Calculated properties

compound, symmetry, functional, result
orthorhombic BaGeO₃, "Amm2, No. 38", AM05, lowest optical phonon at the zone centre (negative if imaginary) 93.00 cm⁻¹
SiGe3O8, P3m1, SevenNet-l3i5 (machine-learned potential), volume 20 Å³ per atom